Formula & Space group & System & Functional & Remark & Result \\
\hline
CuCrOS & Pm & +2.4% shear strain between [010] and [100] & PBEsol & - & mean distance to the closest neighbouring atom 2.032 Å \\
Mg4MnO5 & I4/mmm & +2% biaxial strain in the (001) plane, other dimensions held & PBEsol & - & mean distance to the closest neighbouring atom 2.114 Å; shortest Mn–X distance (X in the first shell) 2.160 Å; longest Mn–X distance (X = first-shell neighbor) 2.208 Å \\
Mg3ZnCd2S3Se3 & Cm, #8 & +3% [010] uniaxial strain, lateral dimensions fixed & r2SCAN & - & mean distance to the closest neighbouring atom 2.480 Å; shortest S–X distance (X in the first shell) 2.390 Å; longest S–X distance (X = first-shell neighbor) 2.617 Å \\
ordered Si0.5Ge0.5 & P6_3mc, #186 & (0001) in-plane biaxial strain of -4.5%, no out-of-plane cell relaxation & PBEsol & - & mean distance to the closest neighbouring atom 2.326 Å; shortest Si–X distance (X in the first shell) 2.300 Å; longest Si–X distance (X = first-shell neighbor) 2.368 Å \\
SnPbGe2 & Pmn21 & -3% biaxial strain in the (001) plane, other dimensions held & r2SCAN & - & mean distance to the closest neighbouring atom 2.625 Å; shortest Pb–X distance (X in the first shell) 2.675 Å; longest Pb–X distance (X = first-shell neighbor) 2.687 Å \\
Ti5Se4 & I4/m & +1.5% biaxial strain in the (001) plane, other dimensions held & r2SCAN & - & mean distance to the closest neighbouring atom 2.607 Å; shortest Ti–X distance (X in the first shell) 2.595 Å; longest Ti–X distance (X = first-shell neighbor) 2.870 Å \\
As4P3Cl3 & Pc, #7 & (001) in-plane biaxial strain of +2.25%, no out-of-plane cell relaxation & PBE+D3(BJ) & - & mean distance to the closest neighbouring atom 2.307 Å; shortest Cl–X distance (X in the first shell) 2.248 Å; longest Cl–X distance (X = first-shell neighbor) 2.320 Å \\
ordered Ta0.5Nb0.5C & C2/m, #12 & +1.6% [001] uniaxial strain, lateral dimensions fixed & r2SCAN & - & mean distance to the closest neighbouring atom 2.238 Å; shortest Ta–X distance (X in the first shell) 2.227 Å; longest Ta–X distance (X = first-shell neighbor) 2.256 Å \\
ScGe2SbS5 & - & nanosheet, strained +1.5% along both in-plane axes & PBE & - & mean distance to the closest neighbouring atom 2.661 Å; vertical height h between the lowest and highest atoms 12.31 Å; shortest Sb–X distance (X in the first shell) 2.662 Å; longest Sb–X distance (X = first-shell neighbor) 2.917 Å \\
Sn2MgO3 & P4/nmm & -2.25% biaxial strain in the (001) plane, other dimensions held & rev-vdW-DF2 & - & mean distance to the closest neighbouring atom 2.137 Å; shortest Mg–X distance (X in the first shell) 1.931 Å; longest Mg–X distance (X = first-shell neighbor) 1.931 Å \\
TiTaO4 & P-4m2, #115 & at the lattice parameters of ScTaO4 & PBE & - & mean distance to the closest neighbouring atom 1.986 Å; mean Ti-site bond distance (CN = 4) 2.002 Å \\
Fe3SSe2 & P3m1, #156 & at the lattice parameters of Cu3SSe2 & PBE & - & mean distance to the closest neighbouring atom 2.308 Å; mean radius of the first coordination shell around the iron site 2.369 Å \\
CaMn2PAs & P3m1, #156 & - & PBE & doubtful & mean distance to the closest neighbouring atom 2.501 Å; shortest P–X distance (X in the first shell) 2.317 Å \\
Pb2ZrSnO6 & Pmm2, #25 & (001) in-plane biaxial strain of +1%, no out-of-plane cell relaxation & PBE & - & mean distance to the closest neighbouring atom 2.150 Å; shortest Zr–X distance (X in the first shell) 1.976 Å; longest Zr–X distance (X = first-shell neighbor) 2.264 Å \\
In6P4SbAs & C2 & +5.4% shear strain between [100] and [010] & PBE & - & mean distance to the closest neighbouring atom 2.606 Å; shortest P–X distance (X in the first shell) 2.572 Å; longest P–X distance (X = first-shell neighbor) 2.634 Å \\
LiAu2CuSe2 & P-6m2 & on the lattice of LiAg2CuSe2 & PBEsol & - & mean distance to the closest neighbouring atom 2.663 Å; mean Au-site bond distance (CN = 14) 2.927 Å \\
ScTeCl & - & nanosheet & r2SCAN & - & mean distance to the closest neighbouring atom 2.453 Å; vertical height h between the lowest and highest atoms 5.941 Å; length of lattice vector a 4.477 Å \\
Hf2TiS3Se3 & - & nanosheet & PBE & - & mean distance to the closest neighbouring atom 2.539 Å; vertical height h between the lowest and highest atoms 3.265 Å; length of lattice vector a 3.647 Å; unit-cell edge length b 18.89 Å; mean Ti-site bond distance (CN = 6) 2.529 Å \\
ordered SnS0.5Te0.5 & R-3m, #166 & at the lattice parameters of Pb2STe & PBEsol & - & mean distance to the closest neighbouring atom 3.032 Å; mean Sn-site bond distance (CN = 6) 3.087 Å \\
Li2TaNbO6 & R3, #146 & (11-20) in-plane biaxial strain of +2.25%, no out-of-plane cell relaxation & PBEsol & - & mean distance to the closest neighbouring atom 1.939 Å; shortest Nb–X distance (X in the first shell) 1.888 Å; longest Nb–X distance (X = first-shell neighbor) 2.153 Å \\
Ge6SiO8 & P6_3mc, #186 & at the lattice parameters of Sn6SiO8 & PBE & - & mean distance to the closest neighbouring atom 1.859 Å; mean Ge-site bond distance (CN = 2) 1.943 Å \\
Cd2SSe & P4/mmm & +1.6% uniaxial strain along [001], other dimensions held & PBEsol & - & mean distance to the closest neighbouring atom 2.760 Å; shortest Se–X distance (X in the first shell) 2.760 Å; longest Se–X distance (X = first-shell neighbor) 2.811 Å \\
MoO3 & - & nanosheet, strained +2.25% along both in-plane axes & PBEsol & - & mean distance to the closest neighbouring atom 1.765 Å; vertical height h between the lowest and highest atoms 6.129 Å; shortest O–X distance (X in the first shell) 1.673 Å; longest O–X distance (X = first-shell neighbor) 1.961 Å \\
Hf3Ti3Al6C10 & P-3m1, #164 & at the lattice parameters of Hf3V3Al6C10 & PBEsol & - & mean distance to the closest neighbouring atom 2.074 Å; mean radius of the first coordination shell around the titanium site 2.194 Å \\